First-principles data

We ran HSE06-D3(BJ) on the band of the O-H stretch of weakly hydrogen-bonded OH bonded to Si (one mode per cell) at the reacting site after the step O-HfCl3* + H2Se → O-HfCl2(SeH)* + HCl (earlier: HfCl4 binds at O-H and loses Cl as HCl) on OH-terminated α-cristobalite SiO₂(101) with 4.9 single Si-OH groups per nm² (computational cell 1.6 nm² in area) (remark: such values missed their lab check in r2SCAN+rVV10; the product may have lower forms) and found that its harmonic vibrational wavenumber ν̃ is 3508 cm⁻¹. We ran ωB97X-D3(BJ) on the reactant complex of the gas-phase oxidative addition Ru(CO)4 + PH3 → RuH(PH2)(CO)4 (singlet) and found that its interatomic distance R(P-H) for the bond cleaved during the reaction is 1.41 Å, its Mayer bond index of the P-H bond that the reaction cleaves is 0.95, its Ru-P internuclear distance for the bond formed in going from reactants to products is 2.31 Å, its Mayer bond order of the new Ru–P bond made by the reaction is 0.93, its Ru-H internuclear distance for the bond formed in going from reactants to products is 3.23 Å and its Mayer bond order of the new Ru–H bond made by the reaction is 0.00. We ran LAK on r²SCAN geometries on an O atom (bonded to 3 In; 2.79 Å from the defect) at interstitial H (charge +1; as a hydroxyl; nearest metals In at 2.7 Å, In at 2.7 Å, In at 2.7 Å, In at 3.2 Å and In at 3.8 Å) in amorphous In2O3 (remark: such values missed their lab check; a learned potential made the glass; the structure isn't a minimum in HSE06) and found that its ¹⁷O NMR quadrupolar coupling parameter C_Q is 4.73 MHz. When one phosphorus atom incorporated on the silicon sublattice of ScSi at 2.1 Å below the scandium-terminated (010) face (axes c < a < b) is calculated with rev-vdW-DF2 (remark: this method missed its lab check on pure metals; run without spin, though it may be magnetic), the substitution energy of P for Si (P referenced to gas-phase PH₃ minus 3/2 H₂, Si to solid Si) is -0.96 eV. When the complex formed by an interstitial H atom and B on the In site in zincblende InP (F4̄3m, No. 216) (charge 0, spin 1/2, about C3v symmetry, nucleus: In with 4 P at 2.55 to 2.56 Å, 6.29 Å from the atom with the most spin, mean of 3 alike) is calculated with DD-PBE0 on HSE06 geometries (remark: this charge is never the stable one), the integrated spin magnetization in the atom's Voronoi volume is 0.006 electrons. We ran r²SCAN-D4//ωB97X-D3(BJ) on the homogeneous gas-phase protolytic reaction between PtClF(CO)₂ and HF producing PtF₂(CO)₂ and HCl (remark: the same calculation in ωB97M-V missed its lab check on activation energies) and found that its H(TS) − H(separated reactants) at 298 K on the singlet (S = 0) surface is 63.1 kJ mol⁻¹. When a Zn atom (bonded to 4 O; 3.85 Å from the defect) at an O vacancy holding one H (charge +1; as H on metal; the missing O was bonded to 3 In and 1 Zn; nearest metals In at 2.2 Å, In at 2.3 Å, Zn at 2.5 Å, In at 2.6 Å and Ga at 3.3 Å) in amorphous In-Ga-Zn oxide (In:Ga:Zn = 4:1:1) is calculated with LAK on r²SCAN geometries (remark: such values missed their lab check; a learned potential made the glass), the ⁶⁷Zn quadrupolar coupling constant C_Q is -30.5 MHz. We ran r²SCAN+rVV10 on the band of the N-H stretch of hydrogen-bonded NH bonded to three Al (one mode per cell) at the reacting site after the step N-H* + N-Hf(NH2)3* → (N)2Hf(NH2)2* + NH3 (earlier: HfCl4 binds at N-H and loses Cl as HCl, then NH3 replaces the grafted group's Cl with NH2, releasing HCl (three times)) on (101̄0) surface of AlN with one NH₂ group bonded to each outermost aluminum and one hydrogen atom to each outermost nitrogen (computational cell 0.9 nm² in area) (remark: the product may have lower forms) and found that its mean internuclear distance r of the bonds taking part in the stretch is 1.035 Å, its bond-projected interatomic force constant in Cartesian coordinates is 33.7 eV/Å² and its H···N hydrogen bond distance is 2.11 Å. We ran detailed balance with unit sticking on rev-vdW-DF2 on AlH2Cp adsorbed on Al/Ru-terminated RuAl(110) (remark: this method missed its lab check on binding energies; an adsorbate's ring lies on the surface, and has nearly left its metal) and found that its log10 of the desorption rate constant in s⁻¹ at 200 °C is -27.0, its log10 of the desorption rate constant in s⁻¹ at 300 °C is -19.1 and its log10 of the desorption rate constant in s⁻¹ at 400 °C is -13.5. When Hg on C's site in C (Fd-3m) (charge 0, spin 1, about C2v symmetry, nucleus: C with 4 C at 1.49 to 1.57 Å, 1.49 Å from the atom with the most spin, mean of 4 alike) is calculated with r²SCAN on HSE06 geometries (remark: in a test radical the isotropic part was over 25% off the all-electron value), the carbon-13 contact hyperfine coupling is -9.70 MHz and the anisotropic ¹³C HFC A_aniso (A∥ = A_iso + 2A_aniso) is 0.70 MHz. We ran CCSD(T)//ωB97X-D3(BJ) on the gas-phase ion-pair formation e⁻ + SiF2(OSiMe3) → SiF2⁻ + OSiMe3⁺ (rearranged) + e⁻ (remark: not checked against measurements) and found that its 0 K thermochemical threshold energy is 9.52 eV. When the reaction Ir(MeCp)(cod)* → Ir(cyclo[C(CH2)CHCHCHCH])(cod)* + H* on Ir(211) precovered with 7.7 O per nm² (1.82 nm² cell, cod: 1,5-cyclooctadiene) is calculated with optB88-vdW//rev-vdW-DF2 (remark: the same calculation in rev-vdW-DF2 missed its lab check on clean surfaces' barriers), the saddle-point energy with respect to the gaseous reactant is -1.24 eV.